Ge1 Nb3 Si2 Ti3 (P$\bar{6}$2m); PET-MAD-S 1.6 (machine-learned potential); bulk modulus: 163 GPa
Au1 Ta8 (I4/mmm), (001) surface plane, slab thickness = 6.8 Å; PET-OMAD-S (machine-learned potential); surface energy: 2.79 J/m²